DFT results

When a Ni dopant on an Ir site (NiIr) in Sn₄PtIr (P4/mmm) (1 in 4) is calculated with DFT-HSE06, the substitution energy is 0.89 eV.
We ran DFT-r2SCAN on the (100) surface of Y5Bi4Te (I4/m) (9.8 Å film) and found that its mean distance to the nearest neighbour is 3.058 Å, its distance between the film's outermost nuclei is 9.367 Å and its shortest distance between two atoms is 2.977 Å.
We ran PET-MAD-S 1.6 (machine-learned potential) on Sn substituting for In (site 1 of 5) in In5AlN4As2 (P3m1) (1 in 15) and found that its substitution energy is 0.50 eV.
When a neutral Pd-on-Ti antisite in Sr2TiPd3As4 (P-4m2) (40-atom cell) is calculated with r²SCAN+rVV10, the density of states within about 0.4 eV of the Fermi level is 0.378 states/eV per atom.